Calculated properties

Calculations on a C atom (in C8H10O2Ru; bonded to O and Ru, and to 3 Ta of the surface; one of 2 alike) of the adsorbed product of the step Ru(dmbd)(CO)3 → Ru(dmbd)(CO)2* + CO* (dmbd = 2,3-dimethylbutadiene) on bare Ta(110) (coverage 0.81 per nm²) with r²SCAN ΔSCF on r²SCAN+rVV10 geometries (remark: not checked against measurements; the product may have lower forms) yield an initial-state part of the C 1s shift (relative to C bonded to O and Ru in gaseous Ru(dmbd)(CO)3, after adding the adsorbate-free surface's work function) of -0.27 eV.